First-principles data

ReMoS<sub>4</sub> (P-6m2, no. 187), pressurized to 0.5 GPa by PBE+D3(BJ) → lattice constant a 3.131 Å, lattice constant c 11.87 Å, density 6.763 g/cm³, mean distance to the nearest neighbour 2.397 Å, shortest distance from S to its first shell of neighbours 2.396 Å, longest distance from S to its first shell of neighbours 2.397 Å
AlB<sub>2</sub>N<sub>2</sub>P (P3m1, no. 156) by PBEsol → lattice constant a 2.980 Å, lattice constant c 7.322 Å, density 3.172 g/cm³, mean distance to the nearest neighbour 1.741 Å
rock-salt zirconium monocarbide (Fm-3m, no. 225) by PBEsol → lattice constant a 4.672 Å, density 6.725 g/cm³, mean distance to the nearest neighbour 2.336 Å [experiment: a = 4.7 Å, density 6.51 g/cm³]
Ba4ScSbTa2O12 (P4/mmm), +1% uniaxial strain along [110] by PBEsol → lattice constant a 5.860 Å, lattice constant c 8.351 Å, density 7.353 g/cm³, mean distance to the nearest neighbour 2.180 Å, shortest distance from Sc to its first shell of neighbours 2.005 Å, longest distance from Sc to its first shell of neighbours 2.219 Å
AlGa<sub>3</sub>In<sub>2</sub>N<sub>6</sub> (Pm, no. 6), biaxially strained by -0.75% in the (001) plane by PBE → lattice constant a 5.690 Å, lattice constant b 3.286 Å, lattice constant c 8.221 Å, density 5.939 g/cm³, mean distance to the nearest neighbour 1.973 Å, shortest distance from In to its first shell of neighbours 2.099 Å
ordered MoS0.25Se0.25Te1.5 (#156), uniaxial strain ε = +2.25% along [11-20] by rev-vdW-DF2 → lattice constant a 3.465 Å, lattice constant c 27.30 Å, density 7.279 g/cm³, mean distance to the nearest neighbour 2.647 Å, shortest distance from Se to its first shell of neighbours 2.562 Å, longest distance from Se to its first shell of neighbours 2.580 Å
MnCuNaO<sub>2</sub> (Pnma, no. 62) by PBE+U → lattice constant a 6.182 Å, lattice constant b 3.146 Å, lattice constant c 13.93 Å
ZrAl<sub>2</sub>SrO<sub>6</sub> (Imm2, no. 44), pressurized to 3 GPa by PBE → lattice constant a 5.330 Å, lattice constant b 7.463 Å, lattice constant c 5.249 Å, density 5.230 g/cm³, mean distance to the nearest neighbour 1.964 Å